First-principles data

We ran DFT-r2SCAN on the (001) facet of tetragonal chromium monoboride (Cr-terminated, with B beneath) and found that its directionally averaged tensile surface stress is -2.4 N/m.

When a V_Te center in stannite-type Cu2ZnSiTe4 is calculated with DFT-HSE06, the ZPL energy for hole capture by the -1 charge state is 0.92 eV and the lattice relaxation energy for hole capture by the -1 charge state is 0.58 eV.

We ran r2SCAN+rVV10 with HSE06 band edges on a F_S center in WMoS4 (Cmm2, No. 35) (4e (0, 0.12, 0.33), under optimal growth conditions for forming this defect) and found that its defect formation energy E^f for a mid-gap Fermi level is 1.42 eV.

We ran r2SCAN+rVV10 on a neutral Hg vacancy in Cu2HgSnTe4 (I-42m) (Hg-rich) and found that its formation energy is 0.81 eV.

When HgCdTe2 (R3m, No. 160) is calculated with r2SCAN+rVV10, the computed energy gap is 0.17 eV.

When NbNiGe (Pnma, No. 62) is calculated with DFT-r2SCAN, the volume per atom is 14.1 Å3/atom.

When the (20-1) facet of Sc4Te5Se (C2/m, No. 12) (terminated by half a plane of Te, with 2 Sc beneath) is calculated with r2SCAN+rVV10, the directionally averaged tensile surface stress is -0.1 N/m.

We ran r2SCAN+rVV10 with HSE06 band edges on an In_Sc center in ScInTe3 (Cmc21, No. 36) (growth conditions most conducive to defect formation) and found that its charge-state 0 formation energy (E_F at the VB maximum) is 0.13 eV and its charge-state -1 formation energy (E_F at the VB maximum) is 1.16 eV.

We ran DFT-r2SCAN on a dilute Si solute in rock-salt NbC (Fm-3m) (remark: it replaces Nb; with a chemical potential of -1.29 eV for the replaced atom) and found that its heat of solution ΔH_sol from the pure element is 2.11 eV.

We ran r2SCAN with HSE06 band edges on interstitial H in CdGeN2 (Pna21) (in the growth that favours it most) and found that its charge-state +1 formation energy (E_F at the VB maximum) is -0.80 eV and its charge-state 0 formation energy (E_F at the VB maximum) is 1.45 eV.

When the H_i-H_i complex in wurtzite beryllium oxide (P63mc, No. 186) is calculated with DFT-HSE06, the complex binding energy (energy released on pairing) for (H_i–H_i)^{+2} formed from H_i^{+1} + H_i^{+1} is -0.53 eV, the complex binding energy (energy released on pairing) for (H_i–H_i)^{0} formed from H_i^{-1} + H_i^{+1} is 2.51 eV and the complex binding energy (energy released on pairing) for (H_i–H_i)^{-2} formed from H_i^{-1} + H_i^{-1} is -0.30 eV.

We ran r2SCAN with HSE06 band edges on a N_O center in In2Ti2O7 (C2/m, No. 12) (Wyckoff 4i, x = 0.43, y = 0, z = 0.73, growth conditions giving the defect its lowest formation energy) and found that its charge-state +2 formation energy (E_F at the VB maximum) is -0.59 eV, its charge-state 0 formation energy (E_F at the VB maximum) is 2.98 eV and its charge-state -1 formation energy (E_F at the VB maximum) is 5.07 eV.

We ran r2SCAN+rVV10 on ZnS2O6F2 (P-3, No. 147) and found that its single-layer thickness (outermost atoms, center to center) is 6.23 Å, its monolayer strain on release from the crystal is -0.4 %, its basal spacing of the crystal is 6.68 Å and its closest interlayer contact distance is 2.89 Å.

We ran DFT-r2SCAN on B on Si's site next to Mg on Si's site in beta-Si3N4 (P63/m) and found that its metastable acceptor ionization energy (0/−1) is 0.20 eV and its metastable (−1/−2) CTL above the VBM is 0.74 eV.

When the (001) facet of B19 WIr (Pmma, No. 51) (Ir-terminated, with W beneath) is calculated with DFT-r2SCAN, the Δz of surface Ir (positive away from the slab center) is -0.08 Å.

When the (131) facet of Sc6As5Te (C2/m, No. 12) (Sc-terminated, with Sc4As5Te beneath) is calculated with DFT-r2SCAN, the Δz of surface Sc (positive away from the slab center) is -0.17 Å.

When hole self-trapping in CuGaTeS (Cc, No. 9) is calculated with DFT-r2SCAN (remark: no self-trapped carrier was found), the self-trapping energy E_ST is 0.00 eV.

We ran DFT-HSE06 on a Na_In center in indium gallium zinc oxide (R3m, No. 160) (remark: further charges may be stable) and found that its 0–0 transition energy for electron capture starting from charge state -1 is 2.12 eV, its lattice reorganization energy λ (e⁻ capture, initial q = -1) is 1.08 eV, its ⟨ħω⟩ (e⁻ capture, initial q = -1) is 44 meV, its lower bound to the Huang-Rhys S factor for electron capture at a centre in charge state -1 is 24.3, its classical barrier for electron capture by multiphonon emission at a center of charge -1 is 0.25 eV and its peak emission energy E_em for electron capture at charge -1 (if radiative) is 1.04 eV.

We ran DFT-r2SCAN on a configurationally random alloy of Cu2ZnSn0.375Ge0.625S4 (I-4, No. 82) and found that its enthalpy of formation is -0.57 eV/atom.

We ran PBE0 on the Al_Hf-Si_Hf complex in HZO (Pc, No. 7) (ordered alloy) and found that its acceptor ionization energy (0/−1) is 1.37 eV.

We ran DFT-r2SCAN on zinc tantalate (P42/mnm, No. 136) and found that its cohesive energy including spin-orbit coupling is 6.51 eV/atom.

When the B_Si-Sn_Si complex in silicon is calculated with DFT-HSE06, the spin magnetic moment in the -1 charge state is 0 μB.

When a N_i center in chalcopyrite zinc tin nitride (equilibrated with the crystal's decomposition phases) is calculated with r2SCAN with HSE06 band edges (remark: further charges may be stable), the defect formation energy E^f for a mid-gap Fermi level is 2.78 eV.

We ran DFT-r2SCAN on the (110) facet of potassium pentafluoroaluminate (P4/mmm, No. 123) (terminated by half a plane of K, with F beneath, from the bulk band edges) and found that its ionisation energy is 5.95 eV.